- thallium ytterbium zinc chloride (TlYbZnCl₇) (P1̄): PBEsol PBEsol Eg of the non-f bands at the Hubbard-I valence 0.7 eV